Calculated properties

Within HSE06 with spin–orbit coupling, the junction between GaSb and In0.5Ga0.5As0.375Sb0.625 grown on GaSb(001) is found to have a conduction-band offset (second layer minus the first layer) of -0.437 eV, a valence-band offset (first layer minus the second layer) of 0.131 eV, a calculated energy gap of the first layer of 0.589 eV and a calculated energy gap of the second layer of 0.284 eV.
β-Al0.75In0.5Ga0.75O3/β-Ga2O3 on β-Al0.75In0.5Ga0.75O3(001) was studied in a dielectric-dependent hybrid with spin–orbit coupling, where its conduction-band offset (second layer minus the first layer) equals -0.150 eV, its calculated energy gap of the first layer equals 4.942 eV and its calculated energy gap of the second layer equals 4.797 eV.
AlAs0.5P0.5/Al0.75Ga0.25As on GaAs(001) was studied in HSE06 with spin–orbit coupling, where its conduction-band offset (second layer minus the first layer) equals 0.367 eV, its valence-band offset (first layer minus the second layer) equals -0.328 eV, its calculated energy gap of the first layer equals 1.923 eV and its calculated energy gap of the second layer equals 1.961 eV.
AlAs0.75Sb0.25/AlAs on GaAs0.8125P0.1875(001) was studied in HSE06 with spin–orbit coupling, where its conduction-band offset (second layer minus the first layer) equals 0.050 eV, its valence-band offset (first layer minus the second layer) equals 0.530 eV, its calculated energy gap of the first layer equals 1.330 eV and its calculated energy gap of the second layer equals 1.910 eV.